Calculated properties

ruthenium thermal ALD on the Ru(0001) surface by alternating RuH2(PF3)4 and O3 pulses (doses: 10 Pa for 2 s then 100 Pa for 10 s, with 5 s purges) was studied in a mean-field microkinetic model on r2SCAN+rVV10//rev-vdW-DF2 (worse than guessing on published processes) (remark: this model missed its lab check; unlimited, CVD-like growth from an endless supply of gas; not yet steady), where its net Ru loading per cycle at T = 100 °C equals 0.58 atoms/nm² and its net Ru loading per cycle at T = 200 °C equals 0.79 atoms/nm².